According to PET-OMat-S (machine-learned potential), tetragonal HfTiO4 (hafnium titanate) (space group P-4m2, tetragonal) has a volume of 10.7 Å³/atom. According to MACE-MPA-0 (machine-learned potential), monoclinic Pd3Co5Si8 (palladium cobalt silicide) (space group Cm, monoclinic) (uniaxial [100] strain of +3%) has an energy relative to the unstrained cell of 3.639 meV/atom and a uniaxial stress, positive in tension of 3.253 GPa.